crystal, space group, functional, theoretical least direct gap [eV]
Rb₂PtF₈ (rubidium platinum fluoride), C2/m, HSE, 1.64